At the r²SCAN level, MoSi2 (C11b) (211) twin boundary with Al on Si sites (substituting for Si 2.0 Å from the boundary plane, one solute atom per 0.85 nm²) (remark: not checked against measurements) shows a solute segregation energy, referenced to a substitutional site in bulk MoSi2 (negative values favour segregation) of 0.03 eV.